Calculated properties

Q: What does a test of r2SCAN+U's magnetic order (no splitting calculated) give for CrMgK₂F₆ [P4₂/mmc, #131]?
A: The average altermagnetic spin splitting (HSE06) is 0.000 eV.

Q: What does a study of an altermagnet's splitting in HSE06 (with r2SCAN's k-mesh correction) give for FeO(OH) [Pna21]?
A: The average altermagnetic spin splitting (HSE06) is 0.088 eV.

Task: estimate the a test of r2SCAN+rVV10's magnetic order (no splitting calculated) result for KCuBr3 [P21/c].
Answer: average altermagnetic spin splitting (HSE06) 0.000 eV

Q: What does a study of an altermagnet's splitting in HSE06 (with r2SCAN's k-mesh correction) give for MnFeF6 [C2/c] (remark: from a coarse k-mesh)?
A: The average altermagnetic spin splitting (HSE06) is 0.111 eV.

Q: What does a study of an altermagnet's splitting in HSE06 (with r2SCAN's k-mesh correction) give for FeCuTlS₂ [Cc, #9] (remark: from a coarse k-mesh)?
A: The average altermagnetic spin splitting (HSE06) is 0.073 eV.

Q: What does hybrid DFT (HSE06) give for ordered Na₀.₅Li₀.₅FeCl₃ [Pmn2₁, #31] (remark: from a coarse k-mesh)?
A: The average altermagnetic spin splitting (HSE06) is 0.001 eV.

Task: estimate the a study of an altermagnet's splitting in HSE06 (with r2SCAN's k-mesh correction) result for ordered Ba₁.₅Sr₀.₅Fe₂O₅ [C2, #5] (remark: from a coarse k-mesh).
Answer: average altermagnetic spin splitting (HSE06) 0.037 eV

Task: estimate the a study of an altermagnet's splitting in HSE06 (with r2SCAN+U's k-mesh correction) result for PdNiF₄ [I4₁md, #109] (remark: from a coarse k-mesh).
Answer: average altermagnetic spin splitting (HSE06) 0.043 eV

Q: What does a study of an altermagnet's splitting in HSE06 (with r2SCAN's k-mesh correction) give for Mn₂BeBa₃O₆ [C2, #5] (remark: from a coarse k-mesh)?
A: The average altermagnetic spin splitting (HSE06) is 0.035 eV.

Task: estimate the a study of an altermagnet's splitting in HSE06 (with r2SCAN's k-mesh correction) result for MgRuVO6 [P-421m] (remark: from a coarse k-mesh).
Answer: average altermagnetic spin splitting (HSE06) 0.064 eV

Task: estimate the a study of an altermagnet's splitting in HSE06 (with r2SCAN's k-mesh correction) result for Nb₂KF₆ [Cc, #9].
Answer: average altermagnetic spin splitting (HSE06) 0.029 eV

Q: What does a test of r2SCAN+rVV10's magnetic order (no splitting calculated) give for Mn₂NaSbTe [P1, #1]?
A: The average altermagnetic spin splitting (HSE06) is 0.000 eV.

Task: estimate the a test of r2SCAN's magnetic order (no splitting calculated) result for NiCuRbF₆ [Imma, #74].
Answer: average altermagnetic spin splitting (HSE06) 0.000 eV

Task: estimate the a study of an altermagnet's splitting in HSE06 (with r2SCAN+U's k-mesh correction) result for Fe₂OF₄ [Cc, #9].
Answer: average altermagnetic spin splitting (HSE06) 0.038 eV

Q: What does a test of r2SCAN+U's magnetic order (no splitting calculated) give for ZnCoGe2O6 [C2/c]?
A: The average altermagnetic spin splitting (HSE06) is 0.000 eV.

Q: What does a study of an altermagnet's splitting in HSE06 (with r2SCAN's k-mesh correction) give for Mn₄Cu₂Ba₃S₈ [C2/m, #12]?
A: The average altermagnetic spin splitting (HSE06) is 0.036 eV.